Simulation summary

ZrTiSbAs [P63mc] / r2SCAN / 4d-projected electron count per Zr site in the occupied bands: 3.2 / zirconium 4d band centre (filled states only, Fermi level at zero): -2.67 eV / 3d-projected electron count per Ti site in the occupied bands: 3.0 / titanium 3d band centre (filled states only, Fermi level at zero): -2.17 eV / 5s-projected electron count per Sb site in the occupied bands: 1.6 / antimony 5s band centre (filled states only, Fermi level at zero): -9.77 eV
low-temperature V3O5 / r2SCAN+U / mh* along b: 2.3 m0 / mh at 18° to [100]: 3.7 m0 / hole effective mass at 18° from the normal to the ab plane: 4.6 m0
RbIn2PaBr8 [P2/m] / r2SCAN / r²SCAN bandgap excluding SOC: 0.75 eV
HfZr2AgN [P4/mmm] / r2SCAN / Bader partial charge averaged over Hf sites: 1.28 e / Bader partial charge averaged over Zr sites: 1.36 e / Bader partial charge averaged over Ag sites: -1.85 e / Bader partial charge averaged over N sites: -2.15 e